NiAs-type zirconium monotelluride by r²SCAN => density 7.526 g/cm³, mean distance to the nearest neighbour 2.932 Å, lattice constant a 3.763 Å, lattice constant c 7.874 Å, shortest distance from Zr to another atom 2.932 Å; vs experiment: a = 3.953, c = 6.647 Å (NiAs type)